Relaxed structures from a DFT study of the ligand transfer F* + AlCl(CH3)2 → Cl* + AlF(CH3)2, which hands Cl to a top Sc atom (originally bonded to 5 F; already with 2 Cl in place of as many F) on ScF3(100) at its fivefold site

They can include metastable forms and reference structures, such as a clean host or a free molecule. Learned potentials proposed many of the starting structures, and made any amorphous part.

A slab (AlC2Cl3F88H6Sc30), relaxed in r2SCAN+rVV10 with the first 35 atoms held:
130
Lattice="12.7155 0 0 0 12.7155 0 0 0 30" pbc="T T F"
F 8.837 1.39 6.002
F 1.21 3.934 6.002
F 6.298 6.477 6
F 11.379 9.02 6.001
F 3.749 11.561 6.002
Sc 8.912 1.263 7.825
Sc 1.282 3.806 7.824
Sc 6.368 6.349 7.822
Sc 11.455 8.892 7.823
Sc 3.825 11.435 7.824
F 10.866 0.598 7.906
F 0.639 1.844 7.917
F 3.237 3.141 7.907
F 5.725 4.387 7.915
F 8.323 5.684 7.906
F 10.812 6.931 7.918
F 0.694 8.227 7.902
F 3.183 9.474 7.919
F 5.78 10.771 7.904
F 8.268 12.017 7.918
F 4.487 0.663 8.087
F 6.963 1.904 8.101
F 9.573 3.205 8.089
F 12.049 4.447 8.099
F 1.943 5.748 8.091
F 4.419 6.989 8.096
F 7.029 8.292 8.088
F 9.506 9.533 8.1
F 12.117 10.835 8.087
F 1.877 12.076 8.102
Sc 0.005 0.001 8.293
Sc 5.091 2.544 8.293
Sc 10.177 5.087 8.293
Sc 2.548 7.63 8.292
Sc 7.634 10.173 8.293
F 8.986 1.127 10.012
F 1.35 3.723 10.036
F 6.382 6.224 10.002
F 11.475 8.796 9.974
F 3.923 11.327 9.96
F 12.599 0.228 10.188
F 4.971 2.745 10.195
F 10.145 5.197 10.204
F 2.51 7.697 10.205
F 7.547 10.35 10.207
F 12.146 10.815 11.829
F 1.921 12.143 11.846
F 7.016 1.965 11.881
F 9.636 3.158 11.944
F 7.025 8.263 11.939
Sc 11.44 8.912 11.948
Sc 3.808 11.447 11.907
F 4.503 0.63 11.954
Sc 8.918 1.273 11.987
Sc 1.292 3.794 12.017
Sc 6.375 6.356 11.97
F 9.529 9.588 12.033
F 12.121 4.525 12.081
F 1.987 5.692 12.143
F 8.266 5.654 12.142
F 4.47 7.025 12.124
F 10.734 7.018 12.132
F 0.602 8.188 12.112
F 3.137 9.565 12.106
F 0.59 1.905 12.2
Sc 5.117 2.535 12.202
Sc 10.191 5.078 12.243
Sc 2.537 7.634 12.249
F 5.685 10.788 12.23
Sc 0.008 12.696 12.203
F 10.794 0.555 12.258
F 3.191 3.114 12.268
F 5.691 4.462 12.277
Sc 7.615 10.174 12.26
F 8.217 12.105 12.284
F 8.724 1.559 14.045
F 6.527 6.488 14.035
F 11.523 9.333 13.957
F 3.61 11.612 13.997
F 1.199 3.756 14.085
F 0.37 12.422 14.149
F 5.327 2.199 14.152
F 10.123 4.736 14.213
F 2.473 7.815 14.18
F 7.562 9.943 14.203
F 11.012 7.032 14.796
F 10.945 0.747 15.09
F 3.333 3.11 15.845
F 4.514 7.032 15.802
Sc 9.132 1.137 15.939
F 5.958 4.353 15.891
F 2.071 5.665 15.915
Sc 11.403 8.755 15.856
Sc 3.714 11.48 15.913
F 8.404 12.027 15.855
Sc 1.407 3.787 16.045
Sc 10.429 5.564 16.038
Sc 6.398 6.365 15.973
Sc 5.265 2.448 16.128
F 8.415 6.019 16.141
F 9.526 9.399 16.14
F 5.605 10.856 16.063
Sc 12.555 12.684 16.077
F 0.614 1.887 16.225
F 12.268 4.686 16.236
F 0.586 8.198 16.208
F 3.124 9.632 16.242
F 12.078 10.705 16.208
F 4.428 0.595 16.34
F 7.132 1.694 16.319
Sc 2.564 7.618 16.256
Sc 7.599 10.165 16.305
F 6.885 8.235 16.429
F 1.839 12.118 16.423
Cl 9.59 3.371 17.037
F 10.867 7.174 17.177
H 4.763 5.813 17.521
Cl 10.784 0.271 17.837
F 4.949 2.789 18.104
F 2.8 7.425 18.077
F 7.588 10.501 18.107
H 6.333 5.262 18.305
C 5.302 5.616 18.449
Cl 2.11 3.965 18.546
H 5.287 6.522 19.05
Al 4.307 4.064 19.181
C 4.366 3.509 21.03
H 3.895 2.534 21.176
H 5.393 3.434 21.399
H 3.843 4.217 21.678

A slab (AlC2Cl3F88H6Sc30), relaxed in r2SCAN+rVV10 with the first 35 atoms held:
130
Lattice="12.7155 0 0 0 12.7155 0 0 0 30" pbc="T T F"
F 8.837 1.39 6.002
F 1.21 3.934 6.002
F 6.298 6.477 6
F 11.379 9.02 6.001
F 3.749 11.561 6.002
Sc 8.912 1.263 7.825
Sc 1.282 3.806 7.824
Sc 6.368 6.349 7.822
Sc 11.455 8.892 7.823
Sc 3.825 11.435 7.824
F 10.866 0.598 7.906
F 0.639 1.844 7.917
F 3.237 3.141 7.907
F 5.725 4.387 7.915
F 8.323 5.684 7.906
F 10.812 6.931 7.918
F 0.694 8.227 7.902
F 3.183 9.474 7.919
F 5.78 10.771 7.904
F 8.268 12.017 7.918
F 4.487 0.663 8.087
F 6.963 1.904 8.101
F 9.573 3.205 8.089
F 12.049 4.447 8.099
F 1.943 5.748 8.091
F 4.419 6.989 8.096
F 7.029 8.292 8.088
F 9.506 9.533 8.1
F 12.117 10.835 8.087
F 1.877 12.076 8.102
Sc 0.005 0.001 8.293
Sc 5.091 2.544 8.293
Sc 10.177 5.087 8.293
Sc 2.548 7.63 8.292
Sc 7.634 10.173 8.293
F 8.978 1.128 10.01
F 1.347 3.702 10.03
F 6.437 6.227 9.97
F 11.505 8.776 9.973
F 3.917 11.35 9.987
F 12.617 0.263 10.181
F 4.949 2.692 10.198
F 10.095 5.209 10.202
F 2.467 7.728 10.209
F 7.554 10.347 10.207
F 12.132 10.819 11.772
F 6.997 1.938 11.872
F 9.596 3.178 11.924
Sc 6.374 6.366 11.919
Sc 11.452 8.913 11.946
Sc 3.808 11.441 11.946
F 1.922 12.137 11.869
Sc 8.911 1.282 11.984
Sc 1.288 3.791 12.01
F 12.106 4.502 12.049
F 4.47 7.024 11.995
F 7.027 8.267 11.954
F 9.532 9.57 12.018
F 4.493 0.632 12.083
F 1.968 5.696 12.092
F 10.764 7.011 12.105
F 10.794 0.583 12.232
F 0.605 1.897 12.243
Sc 5.115 2.545 12.211
F 5.708 4.472 12.179
Sc 10.188 5.084 12.237
F 8.263 5.698 12.221
F 0.62 8.21 12.218
F 3.143 9.554 12.157
F 5.697 10.792 12.215
Sc 0 12.692 12.185
F 3.193 3.131 12.267
Sc 2.548 7.622 12.27
Sc 7.626 10.182 12.263
F 8.238 12.105 12.291
F 11.486 9.36 13.944
F 8.698 1.593 14.038
F 6.336 6.491 14.001
F 3.634 11.54 14.042
F 1.213 3.829 14.07
F 0.283 12.307 14.109
F 5.407 2.463 14.176
F 10.153 4.697 14.195
F 2.697 7.598 14.219
F 7.552 9.964 14.206
F 10.97 7.03 14.756
F 10.877 0.681 15.049
F 3.32 3.129 15.841
Sc 11.4 8.738 15.833
Sc 9.108 1.162 15.933
Sc 6.436 6.393 15.909
F 8.375 12.054 15.869
F 0.563 1.822 16.022
Sc 1.375 3.723 16.039
Sc 10.446 5.551 16.009
F 8.432 6.044 16.049
F 0.6 8.167 16.05
Sc 3.711 11.472 15.971
Sc 12.504 12.638 16.028
F 2.05 5.6 16.143
F 9.519 9.388 16.121
F 5.613 10.873 16.145
F 4.44 0.639 16.16
Sc 5.254 2.507 16.167
F 5.979 4.443 16.196
F 12.249 4.647 16.201
F 3.163 9.585 16.211
F 12.045 10.664 16.242
F 7.112 1.726 16.333
F 4.555 6.896 16.254
Sc 2.561 7.574 16.343
Sc 7.609 10.188 16.315
F 1.786 12.069 16.317
F 6.898 8.25 16.388
Cl 9.559 3.398 17.029
F 10.896 7.156 17.149
Cl 10.782 0.317 17.816
F 4.806 2.686 18.126
F 7.646 10.468 18.125
H 2.703 0.083 18.207
F 2.513 7.603 18.173
Cl 1.738 3.317 18.545
H 4.35 12.527 18.859
C 3.371 0.271 19.05
Al 3.584 2.197 19.345
H 2.943 12.473 19.913
H 4.227 4.108 20.908
C 4.024 3.041 21.029
H 4.908 2.588 21.489
H 3.207 2.952 21.75

A slab (Cl3F87Sc30), relaxed in r2SCAN+rVV10 with the first 35 atoms held:
120
Lattice="12.7155 0 0 0 12.7155 0 0 0 30" pbc="T T F"
F 8.837 1.39 6.002
F 1.21 3.934 6.002
F 6.298 6.477 6
F 11.379 9.02 6.001
F 3.749 11.561 6.002
Sc 8.912 1.263 7.825
Sc 1.282 3.806 7.824
Sc 6.368 6.349 7.822
Sc 11.455 8.892 7.823
Sc 3.825 11.435 7.824
F 10.866 0.598 7.906
F 0.639 1.844 7.917
F 3.237 3.141 7.907
F 5.725 4.387 7.915
F 8.323 5.684 7.906
F 10.812 6.931 7.918
F 0.694 8.227 7.902
F 3.183 9.474 7.919
F 5.78 10.771 7.904
F 8.268 12.017 7.918
F 4.487 0.663 8.087
F 6.963 1.904 8.101
F 9.573 3.205 8.089
F 12.049 4.447 8.099
F 1.943 5.748 8.091
F 4.419 6.989 8.096
F 7.029 8.292 8.088
F 9.506 9.533 8.1
F 12.117 10.835 8.087
F 1.877 12.076 8.102
Sc 0.005 0.001 8.293
Sc 5.091 2.544 8.293
Sc 10.177 5.087 8.293
Sc 2.548 7.63 8.292
Sc 7.634 10.173 8.293
F 8.948 1.14 10.006
F 1.316 3.697 9.978
F 6.423 6.187 9.974
F 11.507 8.79 9.983
F 3.897 11.327 9.979
F 12.668 0.196 10.201
F 5.046 2.692 10.209
F 10.091 5.227 10.203
F 2.482 7.757 10.208
F 7.562 10.363 10.198
F 6.976 8.279 11.811
F 9.526 3.197 11.889
Sc 1.275 3.799 11.932
Sc 6.372 6.364 11.922
F 12.091 10.827 11.859
Sc 3.823 11.442 11.931
F 4.443 0.648 12.014
Sc 8.912 1.271 11.984
F 12.074 4.441 12.04
F 1.901 5.72 12.014
F 4.452 6.968 12.006
Sc 11.459 8.904 11.958
F 9.52 9.511 12.032
F 1.912 12.068 11.992
F 6.98 1.881 12.059
F 10.83 6.981 12.118
F 10.817 0.636 12.219
F 0.657 1.897 12.227
F 3.183 3.196 12.153
F 5.758 4.463 12.244
Sc 10.172 5.075 12.239
F 8.276 5.758 12.24
F 0.646 8.26 12.22
F 3.208 9.532 12.197
Sc 7.629 10.157 12.22
F 5.731 10.832 12.212
F 8.29 12.059 12.218
Sc 5.093 2.549 12.266
Sc 2.552 7.618 12.268
Sc 0.003 12.695 12.252
F 8.91 1.533 14.031
F 1.236 3.908 14.008
F 6.362 6.624 14.009
F 11.468 9.279 13.972
F 3.764 11.56 14.011
F 7.469 9.616 14.137
F 5.036 2.49 14.222
F 10.115 4.658 14.196
F 2.662 7.496 14.22
F 0.09 12.485 14.205
F 10.827 6.98 14.793
F 8.144 11.908 15
F 10.688 0.339 15.897
Sc 8.775 0.912 15.908
Sc 1.25 3.735 15.916
Sc 6.397 6.443 15.919
Sc 11.381 8.672 15.86
Sc 3.775 11.44 15.924
F 0.521 1.884 16.035
Sc 10.333 5.472 16.034
F 0.564 8.073 16.011
Sc 7.65 10.237 16.048
F 6.937 1.664 16.082
F 5.869 4.528 16.077
F 8.359 5.99 16.138
F 9.486 9.399 16.104
F 3.191 9.546 16.137
F 3.106 3.094 16.182
F 12.178 4.646 16.23
F 5.688 10.797 16.155
F 4.394 0.57 16.317
Sc 5.11 2.543 16.342
F 1.992 5.568 16.263
F 4.535 6.974 16.284
Sc 2.532 7.565 16.348
F 12.048 10.556 16.307
F 1.902 12 16.254
Sc 12.62 12.549 16.304
F 6.951 8.326 16.485
Cl 9.548 3.168 16.927
F 10.836 7.09 17.169
Cl 8.278 11.906 17.812
F 5.165 2.731 18.159
F 2.461 7.691 18.172
Cl 12.498 0.15 18.59
